According to rev-vdW-DF2, the reaction C6H6* + O* → cyclo[CCHCHCHCHCH]* + OH* on Rh(100) (remark: not checked against measurements) has an energy of reaction with all species adsorbed separately of 0.88 eV.
According to r2SCAN with half a core hole, an O atom (neighbours Zn at 1.94 Å (which has 5 O), In at 2.09 Å (5 O), In at 2.19 Å (6 O), In at 2.19 Å (6 O)) in amorphous In-Zn oxide (In:Zn = 1:1) (defect-free, quenched sample 3, 1 eV broadening, energy scale calibrated to ZnO's measured peak) (remark: such values missed their lab check; a learned potential made the glass) has an E_onset (O K-edge, σ = 0.25 Mb) of 532.17 eV, an O K-edge XAS intensity-weighted average energy (IWAE, 528–548 eV) of 538.44 eV, an oxygen K-edge absorption peak energy (1st of 3 peaks) of 534.6 eV, an O K-edge NEXAFS peak energy (2nd peak out of 3) of 537.2 eV and an energy position of peak 3 of 3 in the O K-edge absorption spectrum of 546.5 eV.
According to HSE06 on r2SCAN geometries, an O atom (bonded to 3 Ga; 2.85 Å from the defect) at an O vacancy holding one H (charge +1; as H on metal; the missing O was bonded to 2 Ga and 1 Zn; nearest metals Ga at 1.6 Å, Ga at 2.0 Å, Zn at 2.5 Å, Zn at 3.1 Å and Zn at 3.3 Å) in amorphous Ga-Zn oxide (Ga:Zn = 1:1) (remark: such values missed their lab check; a learned potential made the glass) has a nuclear quadrupole coupling constant C_Q of ¹⁷O of 6.34 MHz.
According to r2SCAN on HSE06 geometries, a complex of an oxygen-on-nitrogen antisite defect and substitutional fluorine on the oxygen site (O_{N}–F_{O}) in sinoite (Si2N2O) (charge +1, spin 1/2, about C1 symmetry, nucleus: N with 3 Si at 1.71 to 1.74 Å, 1.71 Å from the atom with the most spin) (remark: this charge is never the stable one; in a test radical the isotropic part was over 25% off the all-electron value) has an isotropic hyperfine parameter A_iso of ¹⁴N of 23.1 MHz and a nitrogen-14 anisotropic hyperfine parameter (A∥ − a)/2 of 2.30 MHz.
At the RPBE-D3//r2SCAN+rVV10 level, iPrOH adsorbed on α-cristobalite SiO2(101) with 4.9 F per nm² (molecularly adsorbed at 0.61 per nm²) (remark: not checked against measurements) shows an E_ads (negative for stable adsorption) of -0.41 eV.
According to ωB97M-V//r2SCAN+rVV10, the reaction H2(g) + Cl* → H* + HCl(g) (exchange with a surface group; the molecule's H atom bonds to the surface group's Cl atom, and the rest of the molecule stays on the surface) at a surface Ga atom on otherwise clean GaAs(110) (a neighbouring As bears H, 1.35 nm² cell) (remark: not checked against measurements) has a precursor-state adsorption energy before reaction (negative = bound) of -0.15 eV and a reaction energy from separated reactants to separated products of 1.09 eV.
At the r2SCAN ΔSCF on HSE06 geometries level, an O atom (bonded to 2 Hf at 1.89 to 2.01 Å with an angle of 116°; 2.7 Å from the defect's centre; 0.3 Å into the monoclinic HfO2 from the interface) at interstitial H (charge -1; 0.4 Å into the monoclinic HfO2 from the interface) in a stack of HfO2 (monoclinic, (001) orientation) on SiO2 (amorphous) (remark: atoms' shifts narrowly missed their lab check; one small model of the interface) shows a ΔBE (O 1s, same atom, with defect minus without) of -0.48 eV.
According to r2SCAN+rVV10, a parallel bilayer of CdCl2 on SnSe2 with its upper layer shifted 7/12 of the cell's long diagonal from AbC CaB stacking (strain-matched to a common lattice, stacking letters run upward with anion sites capitalized, AbC AbC falls at 1/3) (remark: not checked against measurements) has a relative stacking energy (AbC AbC taken as zero) of 8.02 meV per unit cell, a perpendicular distance between facing atomic planes of neighbouring layers of 3.207 angstrom and a Δφ (electrostatic potential in vacuum, above minus below) of 52.1 mV.
According to r2SCAN with a full core hole, an O atom (of a hydroxyl; neighbours Zn at 1.99 Å (which has 4 O), Zn at 2.07 Å (4 O), In at 2.17 Å (5 O); H at 1.022 Å; 1.02 Å from the defect) at interstitial H (charge +1; as a hydroxyl; nearest metals Zn at 2.4 Å, Zn at 2.5 Å, Zn at 2.5 Å, Zn at 2.6 Å and In at 2.7 Å) in amorphous In-Zn oxide (In:Zn = 1:5) (1 eV broadening, energy scale calibrated to ZnO's measured peak) (remark: not checked against measurements; a learned potential made the glass) has a peak absorption cross section at the oxygen K edge (1st peak out of 3) of 0.86 Mb, an O K-edge XANES peak height (absolute cross section, 2nd of 3 peaks) of 1.58 Mb and an O K-edge XANES intensity at the top of peak 3 of 3 (as a cross section) of 0.51 Mb.
According to r²SCAN, an O atom (neighbours Zn at 1.92 Å (which has 3 O), Zn at 1.99 Å (4 O), Zn at 2.00 Å (4 O), Zn at 2.06 Å (3 O); 2.91 Å from the defect) at an O vacancy holding two H (charge 0; as two H on metals; the missing O was bonded to 2 Ga and 1 Zn; nearest metals Ga at 1.8 Å, Zn at 2.0 Å, Ga at 2.8 Å, Zn at 3.2 Å and Zn at 3.3 Å) in amorphous Ga-Zn oxide (Ga:Zn = 1:5) (remark: such values missed their lab check; a learned potential made the glass; includes a lasting rearrangement of the glass; the sign means little, as η is near 1) has a nuclear quadrupole coupling constant C_Q of ¹⁷O of -2.26 MHz and an asymmetry parameter η of the electric field gradient tensor of 0.99.
At the LAK on r2SCAN geometries level, an In atom (bonded to 5 O; 3.91 Å from the defect) at interstitial H (charge -1; as H on metal; nearest metals Ga at 1.6 Å, Zn at 1.8 Å, Ga at 2.9 Å, Ga at 3.2 Å and In at 3.4 Å) in a-InGaZnO (In:Ga:Zn = 3:2:1) (remark: such values missed their lab check, which had only other elements; a learned potential made the glass; usually not the lowest form at this charge) shows a ¹¹⁵In nuclear quadrupole coupling constant (C_Q) of 203 MHz.
According to DD-PBE0 on r2SCAN geometries, an Ru atom inserted into amorphous GeO2 (Fermi level in the centre of the gap) (remark: not checked against measurements; a learned potential made the glass; a higher charge may be more stable) has a minimum-energy charge state q of 2 e.
At the r²SCAN level, an O atom (bonded to 2 In and 2 Zn; 3.72 Å from the defect) at an O vacancy holding one H (charge +1; as H on metal; the missing O was bonded to 5 Zn; nearest metals Zn at 1.9 Å, Zn at 2.0 Å, Zn at 2.1 Å, Zn at 2.4 Å and Zn at 2.5 Å) in amorphous InZnO_x (In/Zn = 1/2) (remark: such values missed their lab check; a learned potential made the glass) shows a nuclear quadrupole coupling constant C_Q of ¹⁷O of -2.14 MHz and an asymmetry parameter η of the electric field gradient tensor of 0.60.
At the DD-RSH-CAM level, substitutional vanadium on the copper site in cuprite Cu2O (remark: this charge state isn't settled) shows a V–O nearest-neighbour bond length for charge +2 of 1.85 angstrom, an off-centre displacement of the V atom at charge +2 of 0.04 angstrom, a V–O nearest-neighbour bond length for charge +1 of 1.86 angstrom, an off-centre displacement of the V atom at charge +1 of 0.01 angstrom, a V–O nearest-neighbour bond length for charge 0 of 1.92 angstrom and an off-centre displacement of the V atom at charge 0 of 0.00 angstrom.
According to PW6B95-D3(BJ)//ωB97X-D3(BJ) (ωB97X-V for some structures), the gas-phase silylation reaction ReCl5 + Si2H6 → Re(SiH3)Cl4 + SiH3Cl (remark: not checked against measurements; a lower saddle may exist; part of the path wasn't followed, so the barrier may be higher; strong spin-orbit coupling is left out) has an enthalpy of the triplet-path transition state relative to the isolated reactants at 298 K of 66.6 kJ/mol.
At the r²SCAN level, V on Si's site with added H near the interface of nitrided SiO2 on the polar faces of 4H-SiC (depth 3.1 Å into 4H-SiC measured from interface 1, the (0001) Si face of 4H-SiC facing nitrided SiO2) (remark: one site in one model; shallow levels aren't counted) shows a q(E_F = E_VBM), 4H-SiC of 2 e and a stable charge state at the CBM of 4H-SiC of -2 e.
At the DD-RSH-CAM level, substitutional iridium on the aluminum site (Ir_{Al}) in InAl3As4 in P-43m (chemically ordered alloy) shows a full width at half maximum of the emission band at 300 K for hole capture at charge -1 of 0.23 eV.
At the harmonic transition-state theory on optB88-vdW//rev-vdW-DF2 level, the loss of one H atom from adsorbed HCOOH to the Mo(321) surface, leaving COOH* and H*, at a CH2CHCH2 precoverage of 2.7 per nm² (surface cell area 1.11 nm²) (remark: the same calculation in rev-vdW-DF2 missed its lab check on clean surfaces' barriers; the barrier may be too high, as the path starts above the reactants' lowest state; any barrier to entering the layer is left out) shows a log10 of the reactive sticking coefficient at 300 °C, neglecting site blocking by the layer of 0.0.
According to PBEsol on HSE06 geometries, a complex of a missing oxygen atom and substitutional calcium on the zirconium site (V_{O}–Ca_{Zr}) in m-ZrO2 (charge -1, spin 1/2, on the O site with 3 Zr at a mean 2.09 Å, about C1 symmetry, nucleus: Zr with 6 O at 2.05 to 2.27 Å, 3.48 Å from the atom with the most spin) (remark: hardly checked against measurements for such a metal; the orbital term is left out, and may be large; the isotropic part lacks core polarization) has an axial hyperfine parameter b of ⁹¹Zr (defined by A∥ = a + 2b) of -12.3 MHz.
According to r2SCAN-D4//rev-vdW-DF2, CdI2 sublimation (P3m1, layered, Z(primitive) = 10) (remark: the same calculation in rev-vdW-DF2 missed its lab check on differences between like compounds) has a ΔE_sub (static, no vibrations) of 140.9 kJ/mol, a ΔH_sub(298 K) estimated as ΔE_static − 2RT of 136.0 kJ/mol and a van der Waals (D4) contribution to the static-lattice sublimation energy of 32.9 kJ/mol.
According to RPBE on rescaled r2SCAN geometries, a self-supporting film (orientation (001), thickness 1.17 nm) of TaAs in I4_1md (8 atomic layers thick, inequivalent surfaces, Ta-terminated top covered by an ordered oxygen overlayer at 8.4 atoms nm⁻², T = 300 K, current ∥ the less conductive in-plane ⟨100⟩ axis) (remark: not checked against measurements) has a width-normalized ballistic conductance of 4.48 G₀/nm, an area-normalized ballistic conductance of 0.294 ×10¹⁵ S/m², a ballistic conductance per unit area normalised by its bulk value of 7.25 and a conductivity relative to bulk at the same constant relaxation time of 7.02.
According to rev-vdW-DF2, the reaction MoH2Cp2* → MoH2(Cp)* + (Cp)* on Si-terminated tetragonal MoSi2(112) precovered with 7.3 H per nm² (surface cell area 1.65 nm²) (remark: this method missed its lab check on clean surfaces' barriers; the surface itself rearranges; the layer rearranges into a higher form than its reference, and a lower one may exist; DFT didn't follow the whole path; the clean surface's value is doubtful) has a coverage-induced shift of the transition-state energy from its clean-surface value, both relative to the gas phase of 1.00 eV.
At the level of a mean-field microkinetic model on r2SCAN+rVV10//rev-vdW-DF2 (worse than guessing on published processes), thermal Co(EtCp)2/N2O ALD of Co on Co(0001) (doses: 10 Pa for 2 s then 100 Pa for 10 s, with 5 s purges) (remark: this model missed its lab check; the model has no sink for the precursor's carbon, so any that stays limits growth; saturation is unsure, as dense layers rebuild the surface; self-limited growth, with solid Co3O4 favoured) shows a net growth per cycle of cobalt at a deposition temperature of 300 °C of 1.2 atoms/nm².
At the rev-vdW-DF2 level, Hf(cyclo[C(CH2)CHCHCHCH])(CH3O)(MeCp)(CH3) adsorbed on Hf/N-terminated HfN(100) (remark: an adsorbate's ring lies on the surface, and has nearly left its metal) shows a net atoms-in-molecules (AIM) charge of the adsorbate of -1.46 e, an adsorption-induced work function change at a coverage of one adsorbate per 1.54 nm² of -0.05 eV and a largest harmonic frequency of the adsorbed species of 3158 cm^-1.